First-principles data

defect chalcopyrite ZnIn2Te4 was studied in a fit to the RPA's screening (on r2SCAN's bands), where its inverse range of the screening equals 1.14 Å⁻¹.

Rb2HfO2F2 (space group I4/mmm) was studied in a fit to the RPA's screening (on r2SCAN's bands), where its inverse range of the screening equals 1.37 Å⁻¹.

Within a fit to the RPA's screening (on r2SCAN's bands), CuZnGa2Si3BN8 (space group Pc) is found to have an inverse range of the screening of 1.46 Å⁻¹.

Within a fit to the RPA's screening (on r2SCAN's bands), ZnGa2GeAsP3 (space group Cmc21) is found to have an inverse range of the screening of 1.23 Å⁻¹.

Nb2O5 (space group Pmmn) was studied in a fit to the RPA's screening (on r2SCAN's bands), where its inverse range of the screening equals 1.31 Å⁻¹.

Within a fit to the RPA's screening (on r2SCAN's bands), Ag2IF (space group Cmce) is found to have an inverse range of the screening of 1.31 Å⁻¹.

Within a fit to the RPA's screening (on r2SCAN's bands), NaLi2Al3Sb2Te2Br2 (space group Pmc21) is found to have an inverse range of the screening of 1.09 Å⁻¹.

beta-V2O5 was studied in a fit to the RPA's screening (on r2SCAN's bands), where its inverse range of the screening equals 1.37 Å⁻¹.